Simulation summary

PBEsol on HSE06 geometries run on GaN, V_N-Be_Ga pair, charge +1, spin 1/2, about C3v symmetry, nucleus: Ga with 4 N at 1.94 to 1.95 Å, 3.22 Å from the atom with the most spin (remark: this charge is never the stable one) finished: e²qQ/h for ⁶⁹Ga = -3.47 MHz, ∫(ρ↑ − ρ↓) dV over the atom's Voronoi cell = 0.005 electrons
HSE06 run on monoclinic Ga2O3, S_O-Be_Ga pair, charge 0, spin 1/2, on the Ga site with 4 O at a mean 1.84 Å and the O site with 3 Ga at a mean 1.91 Å, about Cs symmetry, nucleus: Ga with 5 O at 1.93 to 2.11 Å and 1 S at 2.32 Å, 2.32 Å from the atom with the most spin, mean of 2 alike (remark: this charge is never the stable one) finished: e²qQ/h for ⁶⁹Ga = -7.87 MHz, nuclear quadrupole coupling asymmetry η = 0.87, ∫(ρ↑ − ρ↓) dV over the atom's Voronoi cell = -0.002 electrons, net s-electron spin within the atom's projector augmented-wave sphere = -0.003 electrons, l = 1 component of the spin population in the atom's PAW sphere = -0.004 electrons, d-orbital spin population in the atom's PAW sphere = 0.001 electrons